Simulation summary

[RPBE//r2SCAN+rVV10] α-cristobalite SiO₂(101) with 4.9 × 10¹⁴ NH₂ cm⁻², etch step (*O)SiF3 + HF(g) → *OH + SiF4(g) (HF breaking the last Si-O back bond; once the site has reacted with 2 HF), supercell cross-section 1.63 nm² (remark: not checked against measurements; a better way to the gas may need less; the surface is metastable, as it has a lower form): E_des of the gaseous product = -0.18 eV